Calculated properties

Task: estimate the PET-MAD-S 1.6 (machine-learned potential) result for a substitutional strontium impurity at the cadmium site in CdSe (Fm-3m) (substituted fraction x = 1/16).
Answer: substitution energy -3.2 eV